Calculated properties

r2SCAN on r2SCAN+rVV10 geometries predicts that a C atom (in CH3Zn; bonded to 3 H and Zn) of reacted ZnMe2 (split into CH3Zn (on O) and CH3 (on In)) on clean a-InGaZnO$_{4}$ slab (adsorbate coverage of 0.86 per nm²) (remark: one small patch, and a learned potential made the glass; other products may be lower) has a ground-state QTAIM charge of C of -0.24 e, a Bader charge of C with the core hole (hole charge included) of -1.18 e and a Bader electrons gained by the adsorbate upon core-hole creation (overestimates the charge transfer) of 0.18.
HSE06-D3(BJ)//r2SCAN+rVV10 gives the reaction [C11H19O2]* + HfCp(NMe2)3 → NMe2* + [C11H19O2]Hf(C5H5)(NMe2)2 (HfCp(NMe2)3 = (cyclopentadienyl)tris(dimethylamido)hafnium) at a full inhibitor layer of 2,2,6,6-tetramethyl-3,5-heptanedione (enol) (bound by Hthd + OH* → C11H19O2* + H2O; 1.4 per nm²) on non-crystalline SiO$_{2}$ with 4.1 surface OH groups per square nanometer (surface cell area 1.45 nm²) (remark: not checked against measurements; from a constrained structure, not a true saddle; one patch of a glass that a learned potential made; the reference layer relaxed to a lower form; the slab has a lower form) a transition-state energy relative to the separated reactants of 3.50 eV and an activation energy from the adsorbed state of 4.42 eV.